compound & space group & method & result \\
\hline
tetragonal NiPt2Zr & I4/mmm, tetragonal & DFT-r2SCAN & resistivity ρ at 300 K 15.1 μΩ cm \\
tetragonal O4PbV & I41/amd, tetragonal & DFT-HSE06 & calculated band gap E_g 0.00 eV \\